Simulation summary

alpha-Al2O3 (#167), Ir on the Al site (IrAl), ground-state configuration in each charge state | r2SCAN (remark: the supercell may bias an open shell's anisotropy; not checked against measurements) | ∂E^f/∂ε_biax, (001) plane, tensile ε > 0, q = +2, EF = VBM: -43 meV/% | minimum ∂E_form/∂ε over orientations, uniaxial tension along [100] with lateral relaxation, charge state +2, Fermi level at Ev: -28 meV/% | maximum strain derivative of the defect formation energy over orientations, uniaxial tension along [100], charge state +2, Fermi level at the VBM: 7 meV/%